Computed values

FeCo2Zn in Fm-3m, #225 by vdW-DF-cx -> V/N 11.1 A^3/atom
BaZnO2 (barium zinc oxide) in Cmcm, #63 by DD-RSH-CAM+SOC -> computed energy gap 5.30 eV